Relaxed structures from a DFT study of the reaction O-AlMeCl* + H2O2 → O-AlCl(OMe)* + H2O (oxidant's insertion; following O-H* + AlMe2Cl → O-AlMeCl* + CH4; the grafted Al is bonded to one O and one OH of the surface) on α-cristobalite SiO2(101) with 4.9 single silanols per nm²

They can include metastable forms, forms that only their symmetry keeps from distorting, and reference structures, such as a clean host or a free molecule. Many lattices were held, and may come from another functional. Learned potentials proposed many of the starting structures, and made any amorphous part.

A slab (1 Al, 1 C, 1 Cl, 20 H, 66 O and 32 Si atoms), relaxed in r2SCAN+rVV10 with the first 40 atoms held:
121
Lattice="12.8567 0 0 -2.0524 12.6918 0 0 0 25" pbc="T T F"
H 7.08 2.814 6
H 3.353 5.987 6
H -0.375 9.16 6
H 8.755 12.333 6
H 1.73 0.184 6.474
H 10.859 3.357 6.474
H 7.132 6.53 6.474
H 3.405 9.703 6.474
O 5.86 1.102 7.332
O 2.133 4.275 7.332
O 11.262 7.448 7.332
O 7.535 10.621 7.332
Si 6.589 2.542 7.355
Si 2.862 5.715 7.355
Si -0.866 8.888 7.355
Si 8.264 12.061 7.355
Si 2.254 0.295 7.843
O 9.267 0.518 7.774
Si 11.383 3.467 7.843
O 5.539 3.691 7.774
Si 7.656 6.64 7.843
O 1.812 6.864 7.774
Si 3.929 9.813 7.843
O 10.941 10.037 7.774
O 0 2.816 7.898
O 9.129 5.989 7.898
O 5.402 9.162 7.898
O 1.675 12.335 7.898
Si 5.232 0.017 8.345
O 2.383 1.84 8.29
Si 1.505 3.19 8.345
O 11.512 5.013 8.29
Si 10.634 6.363 8.345
O 7.785 8.186 8.29
Si 6.907 9.536 8.345
O 4.058 11.358 8.29
O 7.806 2.577 8.414
O 4.078 5.75 8.414
O 0.351 8.923 8.414
O 9.481 12.096 8.414
Si 9.105 1.718 8.859
O 10.408 2.673 8.869
Si 5.379 4.895 8.854
O 6.683 5.849 8.867
Si 1.65 8.064 8.852
O 2.953 9.021 8.867
Si 10.784 11.237 8.858
O -0.775 12.199 8.865
O 5.216 0.671 9.821
O 1.514 3.833 9.823
O 10.646 6.998 9.827
O 6.948 10.189 9.817
O 1.451 7.467 10.339
O 8.904 1.15 10.365
O 5.188 4.346 10.362
O 10.62 10.663 10.362
O 0.02 2.184 11.228
O 5.451 8.524 11.187
Si 6.251 9.932 11.239
Si 4.53 0.451 11.264
Si 0.813 3.599 11.251
O 9.193 5.336 11.257
Si 9.969 6.761 11.268
O 1.682 11.736 11.259
O 5.219 11.138 11.549
O 3.551 1.684 11.617
O -0.199 4.816 11.572
O 8.946 7.971 11.589
Si 9.356 1.347 11.911
Si 5.642 4.574 11.902
Si 1.912 7.711 11.874
Si 11.068 10.883 11.908
O 3.389 7.11 12.136
O 10.831 0.756 12.175
O 7.105 3.957 12.173
O 2.033 9.28 12.205
O -0.322 10.299 12.228
O 9.448 2.909 12.306
O 5.772 6.141 12.284
O -1.703 12.457 12.27
O 5.729 0.465 12.358
Si 12.381 1.146 12.38
O 1.955 3.622 12.394
Si 8.657 4.313 12.405
O 11.124 6.8 12.401
Si 4.929 7.515 12.353
O 7.389 9.953 12.388
Si 1.244 10.678 12.427
Si -0.41 5.928 12.737
Si 8.721 9.094 12.74
Si 4.965 12.26 12.681
O 8.309 0.52 12.847
Si 3.304 2.809 12.765
O 4.568 3.815 12.841
O 0.863 6.923 12.825
O 9.985 10.098 12.828
O -0.231 1.845 13.835
O 5.157 8.28 13.783
O 1.64 11.302 13.839
O 8.901 5.012 13.858
H 0.689 1.861 14.141
O -0.752 5.191 14.149
H 4.873 10.499 14.112
O 4.538 11.413 14.056
O 2.956 2.142 14.202
H 9.81 4.967 14.193
H 6.043 8.193 14.167
O 8.37 8.369 14.155
H -0.384 4.31 14.292
H 8.72 7.481 14.299
H 3.701 1.782 14.721
Al 2.759 11.458 15.174
H 0.326 12.221 15.607
Cl 5.332 0.853 15.736
H 3.467 9.067 15.74
O 0.95 11.754 16.187
C 3.374 10.004 16.302
H 4.36 10.212 16.733
H 2.692 9.812 17.135
H 3.746 0.428 17.25
O 0.93 12.523 17.412

A slab (1 Al, 1 C, 1 Cl, 20 H, 66 O and 32 Si atoms), relaxed in r2SCAN+rVV10 with the first 40 atoms held:
121
Lattice="12.8567 0 0 -2.0524 12.6918 0 0 0 25" pbc="T T F"
H 7.08 2.814 6
H 3.353 5.987 6
H -0.375 9.16 6
H 8.755 12.333 6
H 1.73 0.184 6.474
H 10.859 3.357 6.474
H 7.132 6.53 6.474
H 3.405 9.703 6.474
O 5.86 1.102 7.332
O 2.133 4.275 7.332
O 11.262 7.448 7.332
O 7.535 10.621 7.332
Si 6.589 2.542 7.355
Si 2.862 5.715 7.355
Si -0.866 8.888 7.355
Si 8.264 12.061 7.355
Si 2.254 0.295 7.843
O 9.267 0.518 7.774
Si 11.383 3.467 7.843
O 5.539 3.691 7.774
Si 7.656 6.64 7.843
O 1.812 6.864 7.774
Si 3.929 9.813 7.843
O 10.941 10.037 7.774
O 0 2.816 7.898
O 9.129 5.989 7.898
O 5.402 9.162 7.898
O 1.675 12.335 7.898
Si 5.232 0.017 8.345
O 2.383 1.84 8.29
Si 1.505 3.19 8.345
O 11.512 5.013 8.29
Si 10.634 6.363 8.345
O 7.785 8.186 8.29
Si 6.907 9.536 8.345
O 4.058 11.358 8.29
O 7.806 2.577 8.414
O 4.078 5.75 8.414
O 0.351 8.923 8.414
O 9.481 12.096 8.414
Si 9.105 1.719 8.858
O 10.408 2.674 8.868
Si 5.375 4.89 8.862
O 6.682 5.845 8.867
Si 1.65 8.066 8.85
O 2.956 9.018 8.867
Si 10.786 11.238 8.86
O -0.776 12.201 8.863
O 5.203 0.707 9.803
O 1.52 3.858 9.804
O 10.654 6.985 9.833
O 6.945 10.179 9.822
O 1.442 7.493 10.348
O 8.91 1.148 10.364
O 5.166 4.344 10.372
O 10.644 10.664 10.368
Si 4.537 0.424 11.242
O 0.075 2.178 11.214
Si 0.844 3.606 11.24
O 5.513 8.453 11.193
O 1.724 11.687 11.18
O 9.203 5.305 11.253
Si 9.98 6.73 11.272
Si 6.277 9.884 11.251
O -0.19 4.807 11.563
O 8.96 7.942 11.596
O 5.212 11.05 11.596
O 3.531 1.6 11.691
Si 9.378 1.328 11.909
Si 5.617 4.515 11.923
Si 1.907 7.714 11.882
Si -1.761 10.888 11.915
O 7.1 3.925 12.142
O 3.385 7.106 12.124
O 10.867 0.772 12.153
O -0.286 10.32 12.241
O 5.766 0.417 12.301
O 9.436 2.883 12.334
O 2.014 3.669 12.342
O 5.736 6.078 12.344
O 2.043 9.271 12.27
O -1.688 12.458 12.279
Si 12.417 1.16 12.378
Si 8.644 4.288 12.399
O 11.131 6.769 12.411
Si 4.931 7.471 12.352
O 7.424 9.927 12.388
Si 1.284 10.702 12.411
Si -0.398 5.902 12.74
Si 8.757 9.073 12.741
Si 4.992 12.222 12.686
O 8.358 0.446 12.826
Si 3.271 2.757 12.811
O 0.864 6.916 12.834
O 10.023 10.075 12.825
O 4.578 3.719 12.869
O -0.192 1.885 13.816
O 8.867 5.011 13.846
O 5.133 8.265 13.781
O 1.745 11.399 13.765
H 4.576 10.412 13.939
H 0.74 1.899 14.108
H 6.049 8.267 14.105
O 4.508 11.378 14.068
O 2.743 2.161 14.209
H -0.399 4.238 14.243
H 9.763 4.942 14.205
O -0.708 5.149 14.151
O 8.407 8.351 14.161
H 8.715 7.443 14.277
H 3.074 1.409 14.778
Al 2.765 12.181 14.948
H 2.45 9.109 15.179
Cl 6.138 1.209 15.251
O 3.472 0.229 15.876
H 4.09 9.22 15.883
C 3.033 9.401 16.054
O 2.88 10.827 16.297
H 3.773 0.865 16.533
H 2.031 11.014 16.733
H 2.705 8.86 16.939

A slab (1 Al, 1 C, 1 Cl, 20 H, 66 O and 32 Si atoms), relaxed in r2SCAN+rVV10 with the first 40 atoms held:
121
Lattice="12.8567 0 0 -2.0524 12.6918 0 0 0 25" pbc="T T F"
H 7.08 2.814 6
H 3.353 5.987 6
H -0.375 9.16 6
H 8.755 12.333 6
H 1.73 0.184 6.474
H 10.859 3.357 6.474
H 7.132 6.53 6.474
H 3.405 9.703 6.474
O 5.86 1.102 7.332
O 2.133 4.275 7.332
O 11.262 7.448 7.332
O 7.535 10.621 7.332
Si 6.589 2.542 7.355
Si 2.862 5.715 7.355
Si -0.866 8.888 7.355
Si 8.264 12.061 7.355
Si 2.254 0.295 7.843
O 9.267 0.518 7.774
Si 11.383 3.467 7.843
O 5.539 3.691 7.774
Si 7.656 6.64 7.843
O 1.812 6.864 7.774
Si 3.929 9.813 7.843
O 10.941 10.037 7.774
O 0 2.816 7.898
O 9.129 5.989 7.898
O 5.402 9.162 7.898
O 1.675 12.335 7.898
Si 5.232 0.017 8.345
O 2.383 1.84 8.29
Si 1.505 3.19 8.345
O 11.512 5.013 8.29
Si 10.634 6.363 8.345
O 7.785 8.186 8.29
Si 6.907 9.536 8.345
O 4.058 11.358 8.29
O 7.806 2.577 8.414
O 4.078 5.75 8.414
O 0.351 8.923 8.414
O 9.481 12.096 8.414
Si 9.106 1.719 8.857
O 10.408 2.675 8.867
Si 5.378 4.893 8.852
O 6.681 5.849 8.866
Si 1.651 8.064 8.851
O 2.952 9.022 8.865
Si 10.784 11.237 8.855
O -0.775 12.199 8.865
O 5.213 0.681 9.815
O 1.514 3.843 9.816
O 10.655 7.007 9.823
O 6.924 10.188 9.822
O 5.19 4.314 10.349
O 1.457 7.461 10.336
O 8.925 1.151 10.365
O 10.62 10.654 10.355
O 0.04 2.201 11.244
O 9.183 5.36 11.241
O 5.446 8.546 11.232
Si 4.534 0.473 11.263
Si 0.823 3.621 11.25
Si 9.97 6.777 11.26
Si 6.248 9.95 11.262
O 1.704 11.748 11.27
O 3.541 1.694 11.619
O -0.196 4.834 11.566
O 8.956 7.994 11.577
O 5.232 11.165 11.597
Si 9.388 1.372 11.906
Si 5.657 4.555 11.882
Si 1.928 7.708 11.867
Si 11.083 10.882 11.895
O 3.397 7.09 12.13
O 10.857 0.774 12.189
O 7.121 3.936 12.153
O 5.792 6.127 12.222
O 2.055 9.279 12.185
O -0.307 10.292 12.204
O -1.681 12.457 12.243
O 5.741 0.515 12.348
O 9.489 2.939 12.278
Si 12.413 1.148 12.387
O 1.976 3.667 12.381
Si 8.666 4.324 12.385
O 11.122 6.809 12.399
Si 4.94 7.49 12.364
O 7.408 9.974 12.392
Si 1.26 10.671 12.415
Si -0.406 5.945 12.731
Si 8.735 9.108 12.736
Si 4.979 12.32 12.695
O 8.33 0.571 12.849
Si 3.305 2.827 12.763
O 4.589 3.809 12.84
O 0.866 6.94 12.823
O 10.006 10.107 12.831
O 8.901 5.02 13.842
O 5.159 8.159 13.829
O 1.624 11.269 13.848
O -0.168 1.815 13.851
H 0.762 1.836 14.127
O -0.747 5.209 14.145
O 4.522 11.583 14.109
O 2.915 2.175 14.194
H 9.809 4.975 14.177
H 6.06 8.144 14.182
O 8.398 8.374 14.15
H -0.336 4.353 14.314
H 8.738 7.479 14.278
H 4.914 10.744 14.417
H 3.607 1.739 14.728
Al 2.775 11.422 15.15
H 3.389 8.061 15.819
H 0.379 11.324 15.788
Cl 5.087 0.77 15.92
O 3.616 10.105 15.852
O 1.142 11.261 16.38
C 3.209 8.916 16.481
H 2.145 8.928 16.748
H 1.103 12.025 16.972
H 3.786 8.761 17.4

A slab (1 Al, 1 C, 1 Cl, 20 H, 66 O and 32 Si atoms), relaxed in r2SCAN+rVV10 with the first 40 atoms held:
121
Lattice="12.8567 0 0 -2.0524 12.6918 0 0 0 25" pbc="T T F"
H 7.08 2.814 6
H 3.353 5.987 6
H -0.375 9.16 6
H 8.755 12.333 6
H 1.73 0.184 6.474
H 10.859 3.357 6.474
H 7.132 6.53 6.474
H 3.405 9.703 6.474
O 5.86 1.102 7.332
O 2.133 4.275 7.332
O 11.262 7.448 7.332
O 7.535 10.621 7.332
Si 6.589 2.542 7.355
Si 2.862 5.715 7.355
Si -0.866 8.888 7.355
Si 8.264 12.061 7.355
Si 2.254 0.295 7.843
O 9.267 0.518 7.774
Si 11.383 3.467 7.843
O 5.539 3.691 7.774
Si 7.656 6.64 7.843
O 1.812 6.864 7.774
Si 3.929 9.813 7.843
O 10.941 10.037 7.774
O 0 2.816 7.898
O 9.129 5.989 7.898
O 5.402 9.162 7.898
O 1.675 12.335 7.898
Si 5.232 0.017 8.345
O 2.383 1.84 8.29
Si 1.505 3.19 8.345
O 11.512 5.013 8.29
Si 10.634 6.363 8.345
O 7.785 8.186 8.29
Si 6.907 9.536 8.345
O 4.058 11.358 8.29
O 7.806 2.577 8.414
O 4.078 5.75 8.414
O 0.351 8.923 8.414
O 9.481 12.096 8.414
Si 9.105 1.718 8.859
O 10.408 2.673 8.869
Si 5.38 4.895 8.851
O 6.682 5.85 8.866
Si 1.651 8.064 8.851
O 2.952 9.023 8.867
Si 10.783 11.237 8.857
O -0.775 12.198 8.866
O 5.216 0.664 9.825
O 1.509 3.832 9.821
O 10.651 7 9.827
O 6.943 10.201 9.813
O 1.46 7.462 10.337
O 8.906 1.151 10.367
O 5.191 4.335 10.354
O 10.616 10.655 10.358
O 5.445 8.538 11.173
Si 6.247 9.944 11.236
Si 4.525 0.467 11.27
O 0.024 2.197 11.253
Si 0.816 3.612 11.256
O 9.203 5.338 11.257
Si 9.976 6.764 11.268
O 1.665 11.76 11.282
O 3.561 1.714 11.613
O -0.196 4.834 11.567
O 8.948 7.973 11.584
O 5.215 11.146 11.561
Si 9.363 1.349 11.912
Si 5.653 4.579 11.888
Si 1.921 7.719 11.869
Si 11.067 10.88 11.903
O 3.398 7.12 12.144
O 10.836 0.756 12.174
O 7.113 3.956 12.162
O 5.791 6.15 12.244
O 2.04 9.291 12.18
O -0.328 10.284 12.222
O 9.456 2.91 12.309
Si 4.944 7.518 12.338
O -1.698 12.453 12.255
O 5.721 0.472 12.372
Si 12.389 1.141 12.392
O 1.969 3.662 12.386
Si 8.663 4.314 12.402
O 11.127 6.809 12.406
O 7.389 9.958 12.381
Si 1.235 10.677 12.428
Si -0.401 5.941 12.736
Si 8.719 9.096 12.732
Si 4.962 12.271 12.69
O 8.308 0.528 12.849
Si 3.309 2.839 12.762
O 4.578 3.84 12.839
O 0.868 6.943 12.826
O 9.984 10.099 12.829
O 5.202 8.266 13.77
O -0.221 1.816 13.854
O 8.897 5.015 13.856
O 1.609 11.261 13.861
O -0.73 5.202 14.15
H 6.1 8.187 14.128
O 8.363 8.367 14.146
H 4.9 10.527 14.137
O 4.537 11.429 14.073
H 0.668 1.709 14.224
O 2.962 2.179 14.196
H 9.8 4.961 14.2
H -0.338 4.332 14.3
H 8.707 7.475 14.283
H 3.681 1.716 14.663
Al 2.744 11.384 15.179
H 3.62 8.992 15.507
Cl 5.195 0.751 15.833
H 0.38 10.919 15.927
C 3.33 9.815 16.169
O 2.281 0.001 16.534
H 3.035 0.623 16.525
O 0.993 11.446 16.465
H 2.565 9.426 16.847
H 4.203 10.044 16.792

A slab (1 Al, 1 C, 1 Cl, 20 H, 66 O and 32 Si atoms), relaxed in r2SCAN+rVV10 with the first 40 atoms held:
121
Lattice="12.8567 0 0 -2.0524 12.6918 0 0 0 25" pbc="T T F"
H 7.08 2.814 6
H 3.353 5.987 6
H -0.375 9.16 6
H 8.755 12.333 6
H 1.73 0.184 6.474
H 10.859 3.357 6.474
H 7.132 6.53 6.474
H 3.405 9.703 6.474
O 5.86 1.102 7.332
O 2.133 4.275 7.332
O 11.262 7.448 7.332
O 7.535 10.621 7.332
Si 6.589 2.542 7.355
Si 2.862 5.715 7.355
Si -0.866 8.888 7.355
Si 8.264 12.061 7.355
Si 2.254 0.295 7.843
O 9.267 0.518 7.774
Si 11.383 3.467 7.843
O 5.539 3.691 7.774
Si 7.656 6.64 7.843
O 1.812 6.864 7.774
Si 3.929 9.813 7.843
O 10.941 10.037 7.774
O 0 2.816 7.898
O 9.129 5.989 7.898
O 5.402 9.162 7.898
O 1.675 12.335 7.898
Si 5.232 0.017 8.345
O 2.383 1.84 8.29
Si 1.505 3.19 8.345
O 11.512 5.013 8.29
Si 10.634 6.363 8.345
O 7.785 8.186 8.29
Si 6.907 9.536 8.345
O 4.058 11.358 8.29
O 7.806 2.577 8.414
O 4.078 5.75 8.414
O 0.351 8.923 8.414
O 9.481 12.096 8.414
Si 9.105 1.719 8.858
O 10.408 2.674 8.868
Si 5.375 4.891 8.861
O 6.682 5.845 8.867
Si 1.65 8.066 8.85
O 2.956 9.018 8.868
Si 10.786 11.238 8.86
O -0.775 12.201 8.864
O 5.203 0.707 9.803
O 1.519 3.858 9.804
O 10.654 6.985 9.833
O 6.945 10.18 9.821
O 1.441 7.495 10.348
O 8.91 1.149 10.364
O 5.165 4.344 10.371
O 10.645 10.665 10.368
Si 4.538 0.425 11.243
O 0.075 2.179 11.216
Si 0.844 3.607 11.24
O 5.514 8.455 11.193
O 1.725 11.688 11.182
O 9.203 5.305 11.254
Si 9.98 6.73 11.272
Si 6.278 9.886 11.251
O -0.19 4.807 11.564
O 8.961 7.942 11.597
O 5.214 11.051 11.598
O 3.532 1.601 11.691
Si 9.377 1.329 11.909
Si 5.617 4.516 11.922
Si 1.906 7.715 11.882
Si -1.759 10.888 11.916
O 7.099 3.925 12.141
O 3.385 7.106 12.122
O 10.866 0.773 12.154
O -0.285 10.322 12.244
O 5.767 0.418 12.3
O 9.435 2.884 12.336
O 2.015 3.672 12.341
O 5.736 6.08 12.341
O 2.044 9.271 12.272
O -1.688 12.459 12.281
Si 12.416 1.16 12.379
Si 8.643 4.289 12.399
O 11.131 6.769 12.412
Si 4.931 7.472 12.351
O 7.425 9.929 12.388
Si 1.286 10.703 12.413
Si -0.397 5.903 12.741
Si 8.758 9.074 12.741
Si 4.993 12.224 12.688
O 8.359 0.448 12.828
Si 3.272 2.759 12.811
O 0.865 6.917 12.834
O 10.024 10.074 12.826
O 4.578 3.721 12.869
O -0.193 1.884 13.818
O 8.863 5.011 13.848
O 5.132 8.265 13.78
O 1.75 11.399 13.767
H 4.579 10.416 13.941
H 0.739 1.899 14.109
H 6.047 8.267 14.104
O 4.512 11.382 14.07
O 2.742 2.163 14.208
H -0.401 4.237 14.241
H 9.759 4.942 14.208
O -0.707 5.15 14.152
O 8.406 8.353 14.162
H 8.714 7.445 14.278
H 3.072 1.412 14.779
Al 2.76 12.189 14.953
Cl 6.13 1.217 15.249
H 2.606 9.112 15.156
O 3.46 0.231 15.874
H 4.193 9.296 15.961
C 3.12 9.427 16.066
O 2.887 10.842 16.303
H 3.755 0.859 16.541
H 2.023 10.989 16.723
H 2.763 8.865 16.927

A slab (1 Al, 1 C, 1 Cl, 20 H, 66 O and 32 Si atoms), relaxed in r2SCAN+rVV10 with the first 40 atoms held:
121
Lattice="12.8567 0 0 -2.0524 12.6918 0 0 0 25" pbc="T T F"
H 7.08 2.814 6
H 3.353 5.987 6
H -0.375 9.16 6
H 8.755 12.333 6
H 1.73 0.184 6.474
H 10.859 3.357 6.474
H 7.132 6.53 6.474
H 3.405 9.703 6.474
O 5.86 1.102 7.332
O 2.133 4.275 7.332
O 11.262 7.448 7.332
O 7.535 10.621 7.332
Si 6.589 2.542 7.355
Si 2.862 5.715 7.355
Si -0.866 8.888 7.355
Si 8.264 12.061 7.355
Si 2.254 0.295 7.843
O 9.267 0.518 7.774
Si 11.383 3.467 7.843
O 5.539 3.691 7.774
Si 7.656 6.64 7.843
O 1.812 6.864 7.774
Si 3.929 9.813 7.843
O 10.941 10.037 7.774
O 0 2.816 7.898
O 9.129 5.989 7.898
O 5.402 9.162 7.898
O 1.675 12.335 7.898
Si 5.232 0.017 8.345
O 2.383 1.84 8.29
Si 1.505 3.19 8.345
O 11.512 5.013 8.29
Si 10.634 6.363 8.345
O 7.785 8.186 8.29
Si 6.907 9.536 8.345
O 4.058 11.358 8.29
O 7.806 2.577 8.414
O 4.078 5.75 8.414
O 0.351 8.923 8.414
O 9.481 12.096 8.414
Si 1.651 8.066 8.847
Si 9.104 1.717 8.861
O 10.407 2.673 8.868
Si 5.378 4.893 8.855
O 6.682 5.848 8.865
O 2.955 9.021 8.865
Si 10.785 11.236 8.861
O -0.776 12.2 8.863
O 5.191 0.672 9.818
O 1.511 3.852 9.809
O 10.653 6.993 9.83
O 6.95 10.209 9.809
O 1.458 7.478 10.339
O 8.906 1.148 10.369
O 5.184 4.339 10.361
O 10.644 10.655 10.366
O 5.488 8.504 11.141
O 0.035 2.201 11.228
Si 0.818 3.621 11.24
Si 6.269 9.921 11.232
Si 4.532 0.461 11.276
O 9.21 5.326 11.264
Si 9.982 6.752 11.273
O 1.668 11.756 11.308
O -0.201 4.837 11.554
O 8.959 7.962 11.592
O 5.217 11.093 11.593
O 3.574 1.699 11.659
Si 9.371 1.337 11.915
Si 5.645 4.564 11.9
Si 1.924 7.734 11.866
Si 11.085 10.888 11.916
O 3.407 7.138 12.129
O 10.852 0.764 12.164
O 7.11 3.947 12.157
O 2.041 9.299 12.215
O -1.689 12.465 12.25
O 5.767 0.44 12.323
O 9.447 2.897 12.32
O 5.787 6.135 12.265
Si 4.96 7.513 12.316
O -0.314 10.302 12.271
Si 12.403 1.156 12.379
O 1.976 3.682 12.358
Si 8.658 4.303 12.406
O 11.136 6.804 12.409
O 7.408 9.945 12.376
Si 1.249 10.696 12.48
Si -0.391 5.936 12.732
Si 8.738 9.091 12.736
Si 4.985 12.245 12.697
Si 3.292 2.842 12.784
O 0.882 6.937 12.821
O 9.997 10.099 12.828
O 8.341 0.485 12.854
O 4.57 3.834 12.857
O 5.208 8.294 13.736
O -0.201 1.852 13.83
O 8.891 5.006 13.86
O 1.655 11.283 13.905
O -0.702 5.194 14.148
H 6.108 8.228 14.096
H 4.821 10.437 14.077
O 4.561 11.381 14.095
H 0.711 1.81 14.162
O 2.857 2.222 14.212
H 9.792 4.946 14.208
O 8.369 8.371 14.151
H -0.327 4.315 14.282
H 8.73 7.49 14.311
H 2.906 7.948 14.515
H 3.569 1.782 14.721
H 1.448 8.817 15.081
Al 2.86 11.581 15.124
Cl 5.436 1.063 15.292
C 2.457 8.492 15.339
O 3.301 9.634 15.618
H 2.431 7.849 16.219
H 3.109 9.917 16.542
O 2.394 11.453 16.814
H 2.385 12.249 17.345

A slab (1 Al, 1 C, 1 Cl, 20 H, 66 O and 32 Si atoms), relaxed in r2SCAN+rVV10 with the first 40 atoms held:
121
Lattice="12.8567 0 0 -2.0524 12.6918 0 0 0 25" pbc="T T F"
H 7.08 2.814 6
H 3.353 5.987 6
H -0.375 9.16 6
H 8.755 12.333 6
H 1.73 0.184 6.474
H 10.859 3.357 6.474
H 7.132 6.53 6.474
H 3.405 9.703 6.474
O 5.86 1.102 7.332
O 2.133 4.275 7.332
O 11.262 7.448 7.332
O 7.535 10.621 7.332
Si 6.589 2.542 7.355
Si 2.862 5.715 7.355
Si -0.866 8.888 7.355
Si 8.264 12.061 7.355
Si 2.254 0.295 7.843
O 9.267 0.518 7.774
Si 11.383 3.467 7.843
O 5.539 3.691 7.774
Si 7.656 6.64 7.843
O 1.812 6.864 7.774
Si 3.929 9.813 7.843
O 10.941 10.037 7.774
O 0 2.816 7.898
O 9.129 5.989 7.898
O 5.402 9.162 7.898
O 1.675 12.335 7.898
Si 5.232 0.017 8.345
O 2.383 1.84 8.29
Si 1.505 3.19 8.345
O 11.512 5.013 8.29
Si 10.634 6.363 8.345
O 7.785 8.186 8.29
Si 6.907 9.536 8.345
O 4.058 11.358 8.29
O 7.806 2.577 8.414
O 4.078 5.75 8.414
O 0.351 8.923 8.414
O 9.481 12.096 8.414
Si 9.107 1.719 8.857
O 10.408 2.676 8.867
Si 5.378 4.893 8.852
O 6.681 5.849 8.866
Si 1.651 8.063 8.851
O 2.952 9.022 8.865
Si 10.784 11.237 8.855
O -0.775 12.199 8.865
O 5.213 0.681 9.815
O 1.514 3.845 9.816
O 10.654 7.007 9.823
O 6.922 10.186 9.823
O 5.191 4.312 10.348
O 1.456 7.461 10.336
O 8.926 1.151 10.365
O 10.622 10.654 10.356
O 0.04 2.202 11.242
Si 0.822 3.622 11.249
O 9.179 5.363 11.24
O 5.443 8.548 11.239
Si 4.535 0.474 11.263
Si 9.968 6.779 11.259
Si 6.248 9.951 11.265
O 1.706 11.748 11.272
O 3.54 1.694 11.618
O -0.199 4.834 11.564
O 8.955 7.997 11.575
O 5.233 11.168 11.599
Si 9.389 1.374 11.906
Si 5.656 4.555 11.882
Si 1.927 7.707 11.867
Si 11.084 10.884 11.895
O 3.395 7.088 12.13
O 10.858 0.776 12.191
O 7.12 3.936 12.155
O 5.792 6.127 12.22
O 2.054 9.278 12.185
O -0.306 10.295 12.208
O -1.68 12.459 12.242
O 5.741 0.518 12.347
O 9.49 2.942 12.275
Si 12.414 1.151 12.387
O 1.975 3.669 12.379
Si 8.665 4.325 12.385
O 11.119 6.809 12.399
Si 4.937 7.488 12.367
O 7.408 9.975 12.394
Si 1.262 10.671 12.417
Si -0.409 5.945 12.73
Si 8.736 9.11 12.736
Si 4.98 12.324 12.695
O 8.33 0.575 12.85
Si 3.304 2.828 12.761
O 4.588 3.809 12.84
O 0.863 6.94 12.822
O 10.007 10.109 12.831
O -0.166 1.819 13.849
O 8.902 5.021 13.841
O 5.154 8.15 13.835
O 1.629 11.268 13.85
H 0.765 1.84 14.125
O -0.75 5.209 14.144
O 4.522 11.592 14.111
O 2.911 2.175 14.191
H 9.811 4.977 14.175
H 6.055 8.136 14.188
O 8.403 8.375 14.151
H -0.34 4.352 14.312
H 8.74 7.479 14.275
H 4.919 10.759 14.432
H 3.601 1.739 14.727
Al 2.778 11.424 15.155
H 0.389 11.277 15.775
Cl 5.076 0.772 15.927
O 3.633 10.114 15.852
H 3.45 8.07 15.968
O 1.145 11.248 16.379
C 3.266 8.966 16.573
H 2.208 8.976 16.863
H 1.077 12.022 16.953
H 3.866 8.889 17.488

A slab (1 Al, 1 C, 1 Cl, 20 H, 66 O and 32 Si atoms), relaxed in r2SCAN+rVV10 with the first 40 atoms held:
121
Lattice="12.8567 0 0 -2.0524 12.6918 0 0 0 25" pbc="T T F"
H 7.08 2.814 6
H 3.353 5.987 6
H -0.375 9.16 6
H 8.755 12.333 6
H 1.73 0.184 6.474
H 10.859 3.357 6.474
H 7.132 6.53 6.474
H 3.405 9.703 6.474
O 5.86 1.102 7.332
O 2.133 4.275 7.332
O 11.262 7.448 7.332
O 7.535 10.621 7.332
Si 6.589 2.542 7.355
Si 2.862 5.715 7.355
Si -0.866 8.888 7.355
Si 8.264 12.061 7.355
Si 2.254 0.295 7.843
O 9.267 0.518 7.774
Si 11.383 3.467 7.843
O 5.539 3.691 7.774
Si 7.656 6.64 7.843
O 1.812 6.864 7.774
Si 3.929 9.813 7.843
O 10.941 10.037 7.774
O 0 2.816 7.898
O 9.129 5.989 7.898
O 5.402 9.162 7.898
O 1.675 12.335 7.898
Si 5.232 0.017 8.345
O 2.383 1.84 8.29
Si 1.505 3.19 8.345
O 11.512 5.013 8.29
Si 10.634 6.363 8.345
O 7.785 8.186 8.29
Si 6.907 9.536 8.345
O 4.058 11.358 8.29
O 7.806 2.577 8.414
O 4.078 5.75 8.414
O 0.351 8.923 8.414
O 9.481 12.096 8.414
Si 5.382 4.897 8.85
Si 9.098 1.716 8.854
O 10.407 2.666 8.869
O 6.683 5.852 8.864
Si 1.65 8.065 8.853
O 2.955 9.019 8.866
Si 10.782 11.24 8.862
O -0.772 12.195 8.863
O 5.224 0.658 9.829
O 1.536 3.799 9.839
O 10.65 6.997 9.828
O 6.978 10.189 9.811
O 8.827 1.139 10.343
O 1.45 7.48 10.346
O 5.207 4.355 10.36
O 10.612 10.696 10.377
O 5.474 8.491 11.141
O 0.041 2.143 11.24
Si 6.273 9.897 11.217
O 1.694 11.704 11.247
Si 4.543 0.418 11.271
Si 0.848 3.548 11.276
O 9.258 5.282 11.252
Si 10 6.725 11.276
O 5.222 11.091 11.509
O -0.158 4.776 11.579
O 8.956 7.913 11.619
O 3.582 1.651 11.656
Si 9.35 1.292 11.869
Si 5.681 4.579 11.893
Si 1.917 7.698 11.882
Si 11.052 10.884 11.931
O 10.821 0.659 11.987
O 3.406 7.11 12.113
O 7.143 3.956 12.151
O 2.028 9.265 12.245
O -0.332 10.291 12.213
O 9.461 2.841 12.303
O 5.798 6.144 12.298
Si 4.946 7.51 12.327
O 5.741 0.397 12.375
Si 12.324 1.123 12.374
O 1.986 3.563 12.428
Si 8.703 4.266 12.4
O 11.167 6.77 12.394
O 7.394 9.915 12.377
Si 1.228 10.665 12.423
O -1.721 12.442 12.369
Si 4.99 12.199 12.649
Si -0.379 5.882 12.746
Si 8.722 9.055 12.749
O 8.331 0.45 12.834
Si 3.359 2.795 12.791
O 4.607 3.82 12.822
O 0.891 6.885 12.834
O 9.985 10.057 12.829
O 5.17 8.331 13.736
O 12.393 1.892 13.79
O 1.6 11.33 13.832
O 8.949 4.956 13.853
H 4.886 10.344 13.983
O 4.564 11.274 14.001
O -0.726 5.127 14.145
H 6.043 8.215 14.143
H -0.438 4.207 14.233
H 9.856 4.913 14.193
O 8.337 8.358 14.169
O 3.161 2.159 14.269
H 8.737 7.506 14.377
H 0.035 1.458 14.536
H 3.939 1.753 14.709
H -0.084 12.283 14.72
Al 2.892 11.346 15.011
H 1.891 1.577 15.387
O -0.376 12.386 15.644
O 1.124 1.035 15.676
H 2.99 8.878 15.656
Cl 5.258 0.621 15.838
C 3.02 9.83 16.197
H 3.937 9.84 16.796
H 2.181 9.824 16.9
